Calculated properties

Q: What does HSE06 on r²SCAN geometries give for an O atom (bonded to 3 Ga; 2.85 Å from the defect) at interstitial H (charge -1; as a hydroxyl; nearest metals Ga at 2.6 Å, Ga at 2.6 Å, Ga at 2.8 Å, Ga at 2.8 Å and In at 3.0 Å) in amorphous oxide of In and Ga in the atomic ratio 1:5 (remark: such values missed their lab check; a learned potential made the glass; the structure isn't a minimum in HSE06; metals trap two of the electrons, and in HSE06 such forms are almost never as stable as charge +1; includes a lasting rearrangement of the glass)?
A: The ¹⁷O quadrupolar coupling constant C_Q is 6.31 MHz.

Q: What does r²SCAN give for an O atom (bonded to 1 In, 1 Ga and 1 Zn; 3.43 Å from the defect) at an O vacancy (charge +2; the missing O was bonded to 1 In and 2 Ga; nearest metals Ga at 2.6 Å, In at 2.6 Å, Ga at 2.8 Å, Ga at 3.0 Å and Ga at 3.2 Å) in amorphous In-Ga-Zn oxide (In:Ga:Zn = 1:4:1) (remark: such values missed their lab check; a learned potential made the glass)?
A: The ¹⁷O quadrupolar coupling constant C_Q is 5.23 MHz and the ηQ is 0.68.